DFT results

ScOs2 [P63/mmc] by r2SCAN meta-GGA → electronic density of states near the Fermi level (within about 0.4 eV) 0.842 states/eV per atom
La2Sb [I4/mmm, #139], As_{Sb} center, 1 out of 10 by GGA-PBEsol → electronic density of states near the Fermi level (within about 0.4 eV) 1.155 states/eV per atom